Computed values

Compound	Symmetry	System	Method	Surface energy per unit area [J/m^2]
LaPtPdGa2	P4/nmm	(100) surface, 8.6 Å film	DFT-PBEsol	1.25